At the r2SCAN+rVV10 level, a-Ga0.94Hf0.06O1.53 (remark: a learned potential made the glass; this method failed its lab check; its conductivities tend to be low) shows a Allen-Feldman thermal conductivity (100 K) of 0.479 W/(m K), a Allen-Feldman thermal conductivity (150 K) of 0.650 W/(m K), a Allen-Feldman thermal conductivity (200 K) of 0.765 W/(m K), a Allen-Feldman thermal conductivity (250 K) of 0.846 W/(m K), a Allen-Feldman thermal conductivity (400 K) of 0.974 W/(m K) and a Allen-Feldman thermal conductivity (500 K) of 1.01 W/(m K).
According to r2SCAN+rVV10, a-Zr0.57Mg0.43O1.57 (remark: a learned potential made the glass) has a mean Born charge (Mg) of 2.11 e, a mean Born charge (O) of -2.35 e and a mean Born charge (Zr) of 4.88 e.
At the r2SCAN+rVV10 level, a-Al0.94Hf0.06O1.53 (remark: a learned potential made the glass) shows a density of 3.710 g/cm³, a Young's modulus of 168.801 GPa, a mean coordination of the cations of 4.723, a mean bond length of 1.836 Å and a formation energy of -3.258 eV/atom.
According to r2SCAN+rVV10, a-Si0.54Ge0.46O2 (remark: a learned potential made the glass) has a density of 2.829 g/cm³, a Young's modulus of 55.326 GPa, a mean coordination of the cations of 4.020, a mean bond length of 1.678 Å and a formation energy of -2.397 eV/atom.